{"compound": "KTaN2", "space_group": "P4/nmm", "method": "r2SCAN+rVV10", "density [g/cm³]": 6.15, "energy above competing phases [meV/atom]": 91, "cohesive energy [eV/atom]": 5.76}
{"compound": "thallium indium fluoride (TlIn2F7)", "space_group": "C2/m, monoclinic", "method": "HSE06", "computed least direct gap [eV]": 4.96, "computed band gap with spin-orbit coupling [eV]": 4.89}
{"compound": "hafnium tin oxide (HfSnO4)", "space_group": "P21/c, monoclinic", "method": "r²SCAN", "net moment [μB/atom]": 0.00}
{"compound": "barium nickel oxide (BaNiO2)", "space_group": "P3121, trigonal", "method": "r2SCAN+U", "largest atomic moment [μB]": 1.59, "magnetisation [T]": 0.35, "lead of parallel spins over the best other order [meV per magnetic atom]": 3}
{"compound": "Ga16RhSn6SbO40", "space_group": "P1", "method": "r2SCANh", "computed band gap [eV]": 1.61}
{"compound": "GaTeI(100) slab", "space_group": "P21/c, monoclinic", "method": "r2SCAN+D4", "ionization energy [eV]": 6.19}
{"compound": "Zr3AlGe2Te3", "space_group": "Pmmn, orthorhombic", "method": "r2SCAN+rVV10", "energy of formation [eV/atom]": -0.87}
{"compound": "rhenium gallium aluminum silicide (Re2GaAlSi2)", "space_group": "P4mm, tetragonal", "method": "HSE06", "computed band gap [eV]": 0.83}
{"compound": "Be11GeSe12(10-10) slab", "space_group": "P-31m, trigonal", "method": "r²SCAN", "remark": "perhaps lowered by a distortion", "surface energy [J/m2]": 0.05}
{"compound": "Ag2HgGeTeS3", "space_group": "Cm", "method": "r2SCAN+rVV10", "density [g/cm³]": 6.06, "energy above competing phases [meV/atom]": 41, "cohesive energy [eV/atom]": 3.08}
{"compound": "Mn4Si7", "space_group": "P-4c2", "method": "HSE06", "remark": "the magnetic order is undecided", "net moment [μB/atom]": 0.00}
{"compound": "Ni-Sn compound Ni2Sn", "space_group": "I4/mmm, tetragonal", "method": "r²SCAN", "density [g/cm³]": 9.18, "energy above competing phases [meV/atom]": 91, "states at Fermi level [per eV per atom]": 0.68}
{"compound": "Na2Li2Zn3S5", "space_group": "R3m", "system": "(11-20) surface", "method": "r²SCAN", "surface energy [J/m2]": 0.50}
{"compound": "GeSi2O6", "space_group": "Pbcn, orthorhombic", "method": "r2SCAN+rVV10, without spin-orbit coupling, over all directions", "mean electron mass [m_e]": 0.44}
{"compound": "niobium tungsten molybdenum oxide (Nb2WMoO11)", "space_group": "P21/m, monoclinic", "method": "r2SCAN+rVV10", "computed band gap [eV]": 1.91}
{"compound": "Mg3B2O6", "space_group": "Pnnm, orthorhombic", "method": "r2SCAN+rVV10", "density [g/cm³]": 3.14, "energy above competing phases [meV/atom]": -12, "cohesive energy [eV/atom]": 6.11, "measured": "density 3.06 g/cm³ (kotoite, calculated from X-ray cell)"}